{"formula": "cesium rubidium zirconium chloride (Cs2RbZrCl6)", "sg": "R-3m", "xc": "r²SCAN+rVV10", "electron effective mass m* [m_0]": 2.60}